When bilayer MoSSe along the AbA BcB → AbA CaC sliding path (bottom layer S-Mo-Se, top layer Se-Mo-S, read upward) (out-of-plane pressure of 2 GPa, stacking labeled bottom to top, anions in uppercase) is calculated with rev-vdW-DF2 (remark: not checked against measurements; sensitive to the choice of valence shells), the FK-model line energy of a shear stacking boundary is 1.201 eV/nm, the energy per unit length of a tensile strain soliton (FK model) is 1.927 eV/nm and the tensile domain wall width (Frenkel-Kontorova model) is 4.73 nm.
We ran r2SCAN+rVV10 on α-In2Se3-structured In2S3 bilayer, face to face through the fourfold sides, AcBbA BcCaB → AcBbA CaAbC sliding (+2% equibiaxial strain, bottom-up stacking notation, uppercase anions) (remark: not checked against measurements; a layer's own planes slip at some shifts, so it may keep its form only by symmetry) and found that its FK-model line energy of a shear stacking boundary is 0.733 eV/nm, its energy per unit length of a tensile strain soliton (FK model) is 1.332 eV/nm and its tensile domain wall width (Frenkel-Kontorova model) is 5.90 nm.
When an antiparallel bilayer of Sb2Te3 sliding from AbCaB CbAcB to AbCaB AcBaC stacking (sites lettered from the bottom, anions in capitals) is calculated with optB86b-vdW (remark: not checked against measurements; sensitive to the choice of valence shells), the FK-model line energy of a shear stacking boundary is 0.931 eV/nm, the energy per unit length of a tensile strain soliton (FK model) is 1.532 eV/nm and the tensile domain wall width (Frenkel-Kontorova model) is 5.04 nm.
We ran LDA on a stack of two antiparallel MgBr2 monolayers slipping from the AbC AcB to the AbC BaC stacking sequence (bottom-up stacking notation, uppercase anions) (remark: not checked against measurements) and found that its FK-model line energy of a shear stacking boundary is 0.405 eV/nm, its energy per unit length of a tensile strain soliton (FK model) is 0.663 eV/nm and its tensile domain wall width (Frenkel-Kontorova model) is 5.84 nm.